{"formula": "Gd2CCl(11-20) surface", "sg": "R-3m", "case": "3.6 Å thick layer", "xc": "DFT-PBEsol", "E_surf [J/m2]": 1.07}